Calculated properties

Crystal; Symmetry; Functional; Result
trigonal Ca₃P₆O₆N₈; P3̄, trigonal; r²SCAN; "avg. Bader charge (Ca) 1.69 e; avg. Bader charge (P) 3.71 e; avg. Bader charge (O) -1.58 e; avg. Bader charge (N) -2.23 e"
Cs3Rb4KF8; R-3m; r²SCAN; "density-of-states mass of conduction electrons 0.46 m0; effective DOS Nc (T = 300 K) 7.9e+18 cm^-3; energy separation to the next conduction band 0.40 eV; effective mass of holes 3.5 m0; valence band DOS mass 11 m0; NV (300 K) 9e+20 cm^-3"
rhombohedral Sc₃Cu₂Zn₇; R3̄m, rhombohedral; r²SCAN; "Sc 3d projected DOS at the Fermi level (states/eV per Sc atom) 1.45; Cu 3d projected DOS at the Fermi level (states/eV per Cu atom) 0.097; Zn 3d projected DOS at the Fermi level (states/eV per Zn atom) 0.014"
Na2PdO2; Immm; r2SCAN shifted to the HSE06 gap; "n(0) 1.99; optical dielectric constant 3.98; real part of the complex refractive index at 589 nm 2.07; long-wavelength refractive-index anisotropy 0.244; birefringence Δn at 589 nm 0.268; reciprocal dispersive power 18"
CeCm5N6; C2/m; r²SCAN; calculated band gap with SOC 0.00 eV
tetragonal LaAg₄Al₂; I4/mmm, tetragonal; r²SCAN; "modulus of elasticity in shear 33.4 GPa; E 89.5 GPa; Poisson's ratio (μ) 0.34; ρ 7.68 g/cc; bulk modulus of elasticity 93.6 GPa; universal elastic anisotropy (AU) 0.83"
tetragonal CaPd₆Sb; P4/mmm, tetragonal; r²SCAN; calculated band gap 0.00 eV
tetragonal RhRuTaO₆; P4₂nm, tetragonal; r²SCAN; SOC-corrected cohesive energy 5.83 eV per atom